Simulation summary

| crystal | system | theory | zero-point correction to the reaction energy (from the separated reactants to the separated products) [eV] |
|---|---|---|---|
| (10-10) surface of β-Si3N4 terminated by NH2 (4.5 nm⁻²) and NH (4.5 nm⁻²) | etch step (*N)3Si(NH2) + HF(g) + H2O(g) → (*N)2SiF(NH2) + *NH + H2O(g) (HF breaking the Si-N back bond, with H2O as the proton's relay), lateral cell size: 1.32 nm² | r2SCAN+rVV10 | 0.11 |